1. Li-Mg compound LiMg₂ (P6̄2m, no. 189): PBEsol density 1.443 g/cm³, avg. NN distance r_NN 3.084 Å, cell parameter a 5.434 Å, unit-cell edge length c 5.001 Å, minimum nearest-neighbour distance for Mg 3.080 Å
2. magnesium mercury sulfide (MgHg₃S₄) (Pm, no. 6): r2SCAN density 6.208 g/cm³, avg. NN distance r_NN 2.510 Å, cell parameter a 6.768 Å, unit cell dimension b 4.162 Å, unit-cell edge length c 7.164 Å, conventional unit-cell parameter β 90.04 degrees
3. tungsten hexachloride (Im3̄m, no. 229), under biaxial strain of -0.5% in the (001) plane: r2SCAN+rVV10 density 2.801 g/cm³, avg. NN distance r_NN 2.288 Å, minimum first-shell coordination distance d_min of W 2.288 Å, largest W–ligand distance in the first coordination shell 2.289 Å, strain perpendicular to the (001) plane -0.041 %; vs experiment: unstrained WCl6 (rhombohedral, R-3): density 3.52 g/cm³ (298 K)
4. sodium silver iodide (NaAg₃I₄) (P4̄3m, no. 215), under biaxial strain of +1.5% in the (001) plane: PBEsol density 4.911 g/cm³, avg. NN distance r_NN 2.839 Å, minimum first-shell coordination distance d_min of Na 3.019 Å, largest Na–ligand distance in the first coordination shell 3.019 Å, strain perpendicular to the (001) plane -2.512 %
5. GeO₄Si (P6₃mc, no. 186): r2SCAN density 2.438 g/cm³, avg. NN distance r_NN 1.621 Å, cell parameter a 5.415 Å, unit-cell edge length c 8.835 Å, mean bond length between the Ge site and its 4 nearest neighbours 1.712 Å
6. Co-Pt-Ni compound Co₅Pt₃Ni₂ (P2/m, no. 10): LDA density 14.18 g/cm³, avg. NN distance r_NN 2.441 Å, cell parameter a 6.205 Å, unit cell dimension b 2.585 Å, unit-cell edge length c 7.541 Å, conventional unit-cell parameter β 105.1 degrees
7. CuGaSe2 (P4/mmm): PBEsol density 6.785 g/cm³, avg. NN distance r_NN 2.589 Å, cell parameter a 3.710 Å, unit-cell edge length c 5.177 Å, minimum nearest-neighbour distance for Cu 2.589 Å; vs experiment: CuGaSe2 (chalcopyrite, I-42d): density 5.56 g/cm³
8. lithium sodium oxide (LiNa₇O₄) (C2/m, no. 12): PBEsol density 2.113 g/cm³, avg. NN distance r_NN 2.148 Å, cell parameter a 5.733 Å, unit cell dimension b 5.766 Å, unit-cell edge length c 11.05 Å, conventional unit-cell parameter β 94.22 degrees
9. lithium lead rhenium oxide (LiPb₂ReO₆) (Fm3̄m, no. 225): PBEsol density 9.554 g/cm³, avg. NN distance r_NN 2.076 Å, cell parameter a 7.879 Å, mean bond length between the Pb site and its 12 nearest neighbours 2.787 Å
10. EuAu2Sn (Fm-3m), +1.2% biaxial strain in the (110) plane: PBEsol density 12.59 g/cm³, avg. NN distance r_NN 3.019 Å, minimum first-shell coordination distance d_min of Eu 3.045 Å, largest Eu–ligand distance in the first coordination shell 3.063 Å, strain perpendicular to the (110) plane -1.423 %
11. B32 sodium thallide, under biaxial strain of +3% in the (110) plane: PBE density 6.402 g/cm³, avg. NN distance r_NN 3.310 Å, minimum first-shell coordination distance d_min of Tl 3.305 Å, largest Tl–ligand distance in the first coordination shell 3.440 Å, strain perpendicular to the (110) plane -2.100 %
12. PtP2 (C2/c): r2SCAN density 8.439 g/cm³, avg. NN distance r_NN 2.256 Å, cell parameter a 7.004 Å, unit cell dimension b 5.826 Å, unit-cell edge length c 5.830 Å, conventional unit-cell parameter β 121.8 degrees; vs experiment: PtP2 (Pa-3): density 9.01 g/cm³ (298 K)
13. Cr-Cu-In-Al compound CrCuInAl (P4mm, no. 99): PBE (remark: not the ground state) density 6.860 g/cm³, avg. NN distance r_NN 2.669 Å, cell parameter a 3.017 Å, unit-cell edge length c 6.845 Å, mean bond length between the Cr site and its 13 nearest neighbours 2.845 Å
14. GeN₂Zr (P4/mmm, no. 123): PBEsol density 6.739 g/cm³, avg. NN distance r_NN 2.267 Å, cell parameter a 3.206 Å, unit-cell edge length c 4.600 Å, mean bond length between the Ge site and its 6 nearest neighbours 2.278 Å
15. Ca₂Cl₂CrO₂ (I4/mmm, no. 139): PBEsol (remark: not the ground state) density 3.466 g/cm³, avg. NN distance r_NN 2.335 Å, cell parameter a 3.910 Å, unit-cell edge length c 14.73 Å, mean bond length between the Cr site and its 4 nearest neighbours 1.955 Å
16. WReS2Se2 (P-6m2): PBE+D3(BJ) density 8.721 g/cm³, avg. NN distance r_NN 2.462 Å, cell parameter a 3.269 Å, unit-cell edge length c 12.19 Å, mean bond length between the W site and its 6 nearest neighbours 2.534 Å